Simulation summary

compound, symmetry, case, method, remark, effective mass of electrons [m_0]
monoclinic ordered WSe0.5Te1.5, "Cm, No. 8", -, r²SCAN+rVV10, -, 0.49
rhombohedral RbICl6, "R-3m, No. 166", -, GGA-PBEsol, doubtful, 0.52
rhombohedral MoSSe, "R3m, No. 160", -, rVV10, -, 0.71
rhombohedral ordered In0.5Ga0.5F3, "R-3, No. 148", -, GGA-PBEsol, -, 0.50
monoclinic Tl3SbAs2Te6, "C2/m, No. 12", -, GGA-PBEsol, doubtful: the gap is so narrow that the bands may be inverted, 0.08
monoclinic SnTeS4, "C2/m, No. 12", "sheet, 5-layer", rVV10, doubtful, 0.42
MgPbSSe, C2/m, -, HSE, doubtful, 0.30
rhombohedral HgIn4P4S, "R3m, No. 160", -, r²SCAN, -, 0.07